Calculated properties

| formula | symmetry | functional | remark | mixing energy relative to Na2MgZnAs2 and Na2MgZnSb2 in the P-4m2 structure [meV per atom] |
|---|---|---|---|---|
| Na4Mg2Zn2SbAs3 | Fmm2 | HSE06 | doubtful: the cell and its end members may not have kept one structure | 9.803 |